LAK on r2SCAN geometries predicts that heavily vanadium-doped 3C-SiC (F-43m) with 1.56% silicon-site substitution (7.6×10²⁰ cm⁻³) (periodic array of neutral dopants, at the undoped r2SCAN lattice, site symmetry -42m, no spin-orbit coupling) (remark: not checked against measurements; another form is close in energy, and other methods may prefer it) has a calculated mean energy of the lowest majority-spin V d level in the gap (above the valence band edge) of 1.20 eV, a calculated bottom of the lowest majority-spin V d level in the gap (above the valence band edge) of 1.14 eV, a calculated top of the lowest majority-spin V d level in the gap (above the valence band edge) of 1.25 eV, a filling of the lowest majority-spin V d level in the gap of 100 % and a share on V of the lowest majority-spin V d level in the gap of 82 %.